DFT results

low-density non-crystalline InGaZnO4 (mass density 4.75 g/cm³), Zn atom (bonded to 4 O; 2.27 Å from the defect) at interstitial H (charge -1; as a hydroxyl; nearest metals Zn at 2.3 Å, Ga at 2.3 Å, In at 2.6 Å, In at 2.8 Å and In at 2.8 Å) by HSE06 on r²SCAN geometries (remark: such values missed their lab check; a learned potential made the glass; it may ionize in a larger cell; metals trap two of the electrons, and in HSE06 such forms are almost never as stable as charge +1; includes a lasting rearrangement of the glass) → electric quadrupole interaction constant C_Q(⁶⁷Zn) 20.3 MHz
a-GaZnO (Ga:Zn = 1:2), Zn atom (bonded to 4 O; 3.91 Å from the defect) at an O vacancy (charge +2; the missing O was bonded to 1 Ga and 2 Zn; nearest metals Zn at 2.5 Å, Zn at 2.5 Å, Ga at 2.9 Å, Ga at 3.1 Å and Ga at 3.4 Å) by HSE06 on r²SCAN geometries (remark: such values missed their lab check; a learned potential made the glass; includes a lasting rearrangement of the glass) → electric quadrupole interaction constant C_Q(⁶⁷Zn) 30.6 MHz
a-InZnO (In:Zn = 1:5), Zn atom (bonded to 4 O at 1.92 to 2.01 Å), quenched structure 2, no defects by r²SCAN (remark: such values missed their lab check; a learned potential made the glass) → electric quadrupole interaction constant C_Q(⁶⁷Zn) -9.4 MHz, EFG asymmetry parameter η 0.46
amorphous multicomponent oxide with In, Ga and Zn cations in a mole ratio of 1:1:4, Zn atom (bonded to 4 O; 2.90 Å from the defect) at an O vacancy holding one H (charge -1; as H on metal; the missing O was bonded to 4 Zn; nearest metals Zn at 1.1 Å, Zn at 1.6 Å, Zn at 2.2 Å, Zn at 3.2 Å and Zn at 3.3 Å) by HSE06 on r²SCAN geometries (remark: such values missed their lab check; a learned potential made the glass; metals trap two of the electrons, and in HSE06 such forms are almost never as stable as charge +1; includes a lasting rearrangement of the glass) → electric quadrupole interaction constant C_Q(⁶⁷Zn) 20.2 MHz